Calculated properties

We ran rev-vdW-DF2 on H loss from SiHCl3* to give SiCl3* and H* on the Si-terminated (111) facet of C54-type TiSi2 already carrying 8.8 Si adatoms per nm² (slab area 1.36 × 10⁻¹⁴ cm² per cell) (remark: this method missed its lab check on clean surfaces' barriers; the clean surface's value is doubtful; it binds differently on the clean surface) and found that its transition-state energy relative to that on the clean surface, both referenced to the gas phase is 0.92 eV.